Computed values

At the rVV10 level, CuCl3 (#12) (-1.2% [001] uniaxial strain) shows a maximum zone-centre phonon frequency ω_max of the modelled cell of 270.5 cm⁻¹, a maximum site-projected spin moment of 0.681 μ_B, an elastic strain energy of 0.224 meV atom⁻¹ and a uniaxial stress σ (positive in tension) of -0.280 GPa.
At the r2SCAN meta-GGA level, MoW3Se12 (#148) shows a maximum zone-centre phonon frequency ω_max of the modelled cell of 271.0 cm⁻¹ and an enthalpy of mixing ΔH_mix from the Im-3 end members WSe3 and MoSe3 of 0.721 meV atom⁻¹.
According to DFT (PBEsol), SiSe2 (#122) has a maximum zone-centre phonon frequency ω_max of the modelled cell of 442.7 cm⁻¹.
At the r2SCAN+rVV10 level, Sn2S3 (#12) shows a maximum zone-centre phonon frequency ω_max of the modelled cell of 337.6 cm⁻¹.
At the r2SCAN meta-GGA level, K2GaCl5 (#107) shows a maximum zone-centre phonon frequency ω_max of the modelled cell of 370.7 cm⁻¹.
At the WC level, CdHgS2 (#122) shows a maximum zone-centre phonon frequency ω_max of the modelled cell of 296.0 cm⁻¹.
At the HSE06 hybrid DFT level, BaRaSr4S6 (#12) shows a maximum zone-centre phonon frequency ω_max of the modelled cell of 258.2 cm⁻¹ and an enthalpy of mixing ΔH_mix from the P-3m1 end members RaSr2S3 and BaSr2S3 of 1.259 meV atom⁻¹.
According to DFT (PBEsol), Cu2ZnGeSe2S2 (#5) has a maximum zone-centre phonon frequency ω_max of the modelled cell of 347.7 cm⁻¹ and an enthalpy of mixing ΔH_mix from the I-42m end members Cu2ZnGeSe4 and Cu2ZnGeS4 of 3.434 meV atom⁻¹.
At the PET-OMat-S (machine-learned potential) level, BaCaSb (#139) shows a maximum zone-centre phonon frequency ω_max of the modelled cell of 203.6 cm⁻¹.
According to HSE06 hybrid DFT, Cu2AgC3N3S3 (#8) has a maximum zone-centre phonon frequency ω_max of the modelled cell of 2270 cm⁻¹ and an enthalpy of mixing ΔH_mix from the R3m end members CuCNS and AgCNS of 2.860 meV atom⁻¹.
At the PET-OMAD-S (machine-learned potential) level, IrPb (#194) shows a maximum zone-centre phonon frequency ω_max of the modelled cell of 159.3 cm⁻¹.
According to MACE-MPA-0 (machine-learned potential), Al3InNP2As (#6) has a maximum zone-centre phonon frequency ω_max of the modelled cell of 548.8 cm⁻¹ and an enthalpy of mixing ΔH_mix from the Pm end members Al4NP2As and In4NP2As of 26.23 meV atom⁻¹.